Crystal  Space group  Case  Method  Remark  Migration energy for three-dimensional diffusion excluding zero-point energy [eV]  Migration energy E_m for three-dimensional diffusion including r2SCAN ZPE [eV]
Au  Fm-3m  B migration by the interstitial mechanism  RPBE on rescaled r2SCAN geometries  the same calculation in r2SCAN missed its lab check on diffusivities  0.63  0.61